Computed values

Formula & Space group & Functional & Remark & E$_f$ [eV per atom] \\
\hline
In2Al3Ga3P6Sb2 & Cm & vdW-DF2 & doubtful: it includes the strain energy of another functional's geometry & -0.32 \\